| formula | space group | case | theory | remark | principal component of A(¹⁷⁷Hf) with the smallest absolute value [MHz] | ¹⁷⁷Hf A-tensor eigenvalue of intermediate magnitude [MHz] | ¹⁷⁷Hf HFC principal value A_ii (greatest in magnitude) [MHz] |
|---|---|---|---|---|---|---|---|
| hafnia | Pca2₁, No. 29 | carbon replacing oxygen next to scandium replacing hafnium, charge 0, spin 1/2, on the O site with 3 Hf at a mean 2.10 Å, about C1 symmetry, nucleus: Hf with 6 O at 2.08 to 2.31 Å and 1 C at 2.35 Å, 2.35 Å from the atom with the most spin | HSE | this charge is never the stable one; the electron may be partly the host's own; the isotropic part lacks core polarization | 90.2 | 91.6 | 113 |